DFT results

Compound, Space group, Method, Formation energy from the elements [eV atom⁻¹]
YAu2P2 (yttrium gold phosphide), "I4/mmm, no. 139", SevenNet-l3i5 (machine-learned potential), -0.46